## BN (F-43m), interstitial Ta
DFT-HSE06 results
remark: a lower state may be missing; spin-orbit coupling matters here, and is left out; less sure for a partly filled d or f shell; the host's gap may be too narrow; the guest may have taken a host atom's site; this method missed its lab check
(3+/4+) thermodynamic transition level above the valence band edge: 0.97 eV
(3+/4+) thermodynamic transition level below the conduction band edge: 4.82 eV

## monoclinic HfO₂ (No. 14), Hf-site Cr, M_tot = 1 μ_B at q = +1, M_tot = 2 μ_B at q = 0
HISS results
remark: this method missed its lab check
(0/1+) thermodynamic transition level above the valence band edge: 0.77 eV
(0/1+) thermodynamic transition level below the conduction band edge: 5.81 eV

## 2H-WSe₂ (No. 194), W-site Pd
DFT-HSE06 results
remark: less sure for a partly filled d or f shell; a charge may not be stable
(2-/1-) thermodynamic transition level above the valence band edge: 1.44 eV
(2-/1-) thermodynamic transition level below the conduction band edge: 0.08 eV

## Te on Ga's site in free-standing monolayer GaTe
r2SCAN+rVV10 with spin–orbit coupling results
remark: such values missed their lab check
(2-/1-) thermodynamic transition level above the valence band edge: 2.18 eV
(2-/1-) thermodynamic transition level below the conduction band edge: -0.46 eV
CTL (-1/-2) w.r.t. vacuum: -3.23 eV

## Dy2O3 (Ia-3), In on Dy's site, on the 8a site with 6 O neighbours at a mean 2.28 Å
DD-RSH-CAM results
remark: the host's gap may be too wide; 4f levels left out
(2-/0) thermodynamic transition level above the valence band edge: 6.00 eV
(2-/0) thermodynamic transition level below the conduction band edge: 0.74 eV

## hexagonal CdSe, Cd-site Al
DD-RSH-CAM + a hydrogenic model with r2SCAN's band mass results
remark: spin-orbit coupling matters here, and is left out; this method missed its lab check
(0/1+) thermodynamic transition level above the valence band edge: 2.09 eV
(0/1+) thermodynamic transition level below the conduction band edge: 0.02 eV

## borosilicate glass with 4 B per 15 Si and one extra Mo atom, averaged over the lowest-energy site in each cell
r2SCAN+rVV10 on r2SCAN geometries results
remark: not checked against measurements; the glass is a bond-switching model
(1+/2+) thermodynamic transition level above the valence band edge: 1.92 eV
(0/1+) thermodynamic transition level above the valence band edge: 3.83 eV

## 4H-SiC, Co in an interstitial position, spin magnetic moments of 2 and 1 μB in charge states +1 and 0, respectively, metastable in charge state 0
DD-r2SCAN results
remark: one charge is never the lowest (negative U)
(0/1+) thermodynamic transition level above the valence band edge: 2.66 eV
(0/1+) thermodynamic transition level below the conduction band edge: 0.85 eV

## monoclinic ZrO2 (P21/c), Ni on Zr's site
DFT-HSE06 results
remark: less sure for a partly filled d or f shell; a charge may not be stable; the host's gap may be too narrow; this method missed its lab check
(3-/2-) thermodynamic transition level above the valence band edge: 5.19 eV
(3-/2-) thermodynamic transition level below the conduction band edge: 0.08 eV

## corundum (Al₂O₃), Al-site Os, M_tot = 1 μ_B at q = 0, M_tot = 0 μ_B at q = -1
DFT-r2SCAN results
remark: this method missed its lab check
(1-/0) thermodynamic transition level above the valence band edge: 4.21 eV
(1-/0) thermodynamic transition level below the conduction band edge: 2.94 eV

## vacancy of P in free-standing monolayer phosphorene
DFT-HSE06 results
remark: depends on the cell's size; such values missed their lab check
(0/1+) thermodynamic transition level above the valence band edge: -0.21 eV
(0/1+) thermodynamic transition level below the conduction band edge: 1.81 eV
CTL (+1/0) w.r.t. vacuum: -5.67 eV

## rhombohedral BaTiO3 (R3m), Sr on Ti's site
DD-RSH-CAM results
remark: may be too deep
(1-/0) thermodynamic transition level above the valence band edge: 0.16 eV
(1-/0) thermodynamic transition level below the conduction band edge: 5.14 eV
(2-/1-) thermodynamic transition level above the valence band edge: 1.42 eV
(2-/1-) thermodynamic transition level below the conduction band edge: 3.88 eV